crystal, space group, system, observed, functional, remark, result
NiAs-type titanium monosulphide, -, "(10-10) surface plane, 8.5 Å film", -, GGA-PBE, -, D(E) averaged from about 0.2 eV below to about 0.2 eV above EF 1.226 states/eV per atom
Ni, Fm-3m, "(111) surface, 8.0 Å film", -, r²SCAN, -, D(E) averaged from about 0.2 eV below to about 0.2 eV above EF 1.186 states/eV per atom; spin polarization ratio near the Fermi energy -75.59 %; largest local magnetic moment (spin contribution) 0.805 μ_B
Nb₂Ta₃, C2/m, "(001) surface plane, 15.4 Å film", -, r²SCAN+rVV10, -, D(E) averaged from about 0.2 eV below to about 0.2 eV above EF 1.096 states/eV per atom
NbVN2, P3m1, -, -, GGA-PBE, -, D(E) averaged from about 0.2 eV below to about 0.2 eV above EF 0.567 states/eV per atom; mean magnitude of the group velocity on the Fermi surface 2.615 10⁵ m/s
Fe, Fm-3m, -, -, GGA-PBEsol, doubtful, D(E) averaged from about 0.2 eV below to about 0.2 eV above EF 1.604 states/eV per atom; mean magnitude of the group velocity on the Fermi surface 3.785 10⁵ m/s
scandium monosulphide, -, "slab model of the (001) surface, about 8 Å thick", -, DFT-LDA, -, D(E) averaged from about 0.2 eV below to about 0.2 eV above EF 0.473 states/eV per atom
SrCu2N2, P2/m, "(110) surface, 12.5 Å film", -, GGA-PBE, -, D(E) averaged from about 0.2 eV below to about 0.2 eV above EF 0.757 states/eV per atom
Cu₃Sn, Pmmn, -, -, r²SCAN, -, D(E) averaged from about 0.2 eV below to about 0.2 eV above EF 0.262 states/eV per atom
L12 Fe₃Pt, -, -, "ordered moment = 2.7 μB (Cu3Au type, for Fe, 4.2 K, atomically ordered)", GGA-PBE, -, D(E) averaged from about 0.2 eV below to about 0.2 eV above EF 1.086 states/eV per atom; mean magnitude of the group velocity on the Fermi surface 2.932 10⁵ m/s; spin polarization ratio near the Fermi energy -66.01 %; largest local magnetic moment (spin contribution) 2.788 μ_B
SrRu2As2, I4/mmm, -, -, DFT-LDA, -, D(E) averaged from about 0.2 eV below to about 0.2 eV above EF 0.341 states/eV per atom
GaMgNi₂, Fm-3m, -, -, r²SCAN+rVV10, -, D(E) averaged from about 0.2 eV below to about 0.2 eV above EF 0.593 states/eV per atom; mean magnitude of the group velocity on the Fermi surface 5.399 10⁵ m/s
PtSb2, P-3m1, "(10-10) surface, 3.5 Å film", -, PBE+D3(BJ)-ATM+SOC, -, D(E) averaged from about 0.2 eV below to about 0.2 eV above EF 0.967 states/eV per atom
L11 PdPt, R-3m, "(11-20) surface plane, 9.6 Å film", -, GGA-PBEsol, -, D(E) averaged from about 0.2 eV below to about 0.2 eV above EF 1.921 states/eV per atom
Al₂Mg, -, "slab model of the (0001) surface, about 7 Å thick ({111} on the underlying cubic axes), with In for the outermost Al", -, GGA-PBE, -, D(E) averaged from about 0.2 eV below to about 0.2 eV above EF 0.520 states/eV per atom
CrB-type nickel monoboride, -, "(001) surface plane, 8.9 Å film", -, DFT-LDA, -, D(E) averaged from about 0.2 eV below to about 0.2 eV above EF 0.272 states/eV per atom
CoFe, Pm-3m, "(110) surface plane, 7.9 Å film", -, GGA-PBEsol, -, D(E) averaged from about 0.2 eV below to about 0.2 eV above EF 0.706 states/eV per atom; spin polarization ratio near the Fermi energy -55.65 %; largest local magnetic moment (spin contribution) 2.826 μ_B
cobalt monoboride, Pnma, "(001) surface plane, 5.8 Å film", -, DFT-LDA, -, D(E) averaged from about 0.2 eV below to about 0.2 eV above EF 0.884 states/eV per atom
NiAl, C2/m, -, -, r²SCAN, -, D(E) averaged from about 0.2 eV below to about 0.2 eV above EF 0.489 states/eV per atom
BaTe₆Zr, Amm2, "two-dimensional structure, 1 layer", -, PBE+D3(BJ), -, D(E) averaged from about 0.2 eV below to about 0.2 eV above EF 0.384 states/eV per atom
C54 titanium disilicide, Fddd, "(001) surface plane, 8.5 Å film", -, GGA-PBE, -, D(E) averaged from about 0.2 eV below to about 0.2 eV above EF 0.781 states/eV per atom
Ni₃Pd, Pmmm, "(110) surface plane, 4.1 Å film", -, GGA-PBEsol, -, D(E) averaged from about 0.2 eV below to about 0.2 eV above EF 1.896 states/eV per atom; spin polarization ratio near the Fermi energy -77.94 %; largest local magnetic moment (spin contribution) 0.803 μ_B
Ga₂SeTe, R-3m, "(11-20) surface plane, 4.0 Å film", -, GGA-PBEsol, doubtful, D(E) averaged from about 0.2 eV below to about 0.2 eV above EF 0.396 states/eV per atom
1T-niobium(IV) selenide, -, "two-dimensional structure, 2 layers", -, GGA-PBE, -, D(E) averaged from about 0.2 eV below to about 0.2 eV above EF 0.568 states/eV per atom
B2 RuAl, Pm-3m, "(110) surface, 4.2 Å film", -, GGA-PBEsol, -, D(E) averaged from about 0.2 eV below to about 0.2 eV above EF 1.575 states/eV per atom
1T-cobalt ditelluride, -, "two-dimensional structure, 3 layers", -, rev-vdW-DF2, -, D(E) averaged from about 0.2 eV below to about 0.2 eV above EF 0.553 states/eV per atom
HfN₂Ti, P4/mmm, "(110) surface plane, 6.6 Å film", -, GGA-PBEsol, -, D(E) averaged from about 0.2 eV below to about 0.2 eV above EF 0.422 states/eV per atom
InSbTe₃, R3m, "two-dimensional structure, 3 layers", -, vdW-DF2, doubtful, D(E) averaged from about 0.2 eV below to about 0.2 eV above EF 0.145 states/eV per atom
CNbV, P3m1, -, -, r²SCAN, -, D(E) averaged from about 0.2 eV below to about 0.2 eV above EF 0.404 states/eV per atom; mean magnitude of the group velocity on the Fermi surface 2.697 10⁵ m/s
nickel disilicide, Fm-3m, "(111) surface plane, 15.7 Å film", -, DFT-LDA, -, D(E) averaged from about 0.2 eV below to about 0.2 eV above EF 0.334 states/eV per atom
MoReS₄, Cm, "two-dimensional structure, 2 layers", -, optB88-vdW, -, D(E) averaged from about 0.2 eV below to about 0.2 eV above EF 0.520 states/eV per atom
CoFe₂Ni, P4/mmm, "(110) surface plane, 6.2 Å film", -, GGA-PBE, -, D(E) averaged from about 0.2 eV below to about 0.2 eV above EF 0.924 states/eV per atom; spin polarization ratio near the Fermi energy -55.04 %; largest local magnetic moment (spin contribution) 2.928 μ_B
dhcp cobalt metal, -, -, "Co (phase not stated): ordered moment = 1.71 μB (for Co, net of 3d and 4s parts, neutron diffraction)", GGA-PBEsol, -, D(E) averaged from about 0.2 eV below to about 0.2 eV above EF 0.885 states/eV per atom; mean magnitude of the group velocity on the Fermi surface 3.274 10⁵ m/s; spin polarization ratio near the Fermi energy -63.51 %; largest local magnetic moment (spin contribution) 1.679 μ_B